amorphous SnO2-ZnO-In2O3-HfO2 (28.6 mol% ZnO, 12.1 mol% HfO2 and 9.9 mol% In2O3, balance SnO2)
functional: r²SCAN
remark: a learned potential made the glass
total dielectric constant (electronic + ionic): 17.8

amorphous As48Se47Ag5
functional: r²SCAN
remark: a learned potential made the glass
total dielectric constant (electronic + ionic): 15.1

amorphous Y58Ta42 oxide
functional: r²SCAN
remark: a learned potential made the glass
total dielectric constant (electronic + ionic): 19.5

amorphous In2O3-Al2O3 (37 mol% Al2O3, balance In2O3)
functional: r²SCAN
remark: a learned potential made the glass
total dielectric constant (electronic + ionic): 14.0

amorphous In0.45Zn0.32Sn0.23O1.455
functional: r²SCAN
remark: a learned potential made the glass
total dielectric constant (electronic + ionic): 15.1

amorphous Hf63Y23Al14 oxide
functional: r²SCAN
remark: a learned potential made the glass
total dielectric constant (electronic + ionic): 18.7

amorphous ZnO-SnO2-Al2O3 (24.9 mol% SnO2 and 3.6 mol% Al2O3, balance ZnO)
functional: r²SCAN
remark: a learned potential made the glass
total dielectric constant (electronic + ionic): 14.1

amorphous Ge47S53
functional: r²SCAN
remark: a learned potential made the glass
total dielectric constant (electronic + ionic): 17.4